the third transition state in the aqueous cleavage of the Si-Sb bond of SiH2(OH)-SbH2 (a cluster model of antimony-doped silicon) by water (helped by NH3) (3 further explicit waters, etchant at 1 mol/L, associative path; at this point: H transfer) was studied in B3LYP-D4/C-PCM, where its Si(central)–Sb(leaving) bond length equals 4.325 Å and its abs(ν_imag) equals 1262 cm⁻¹.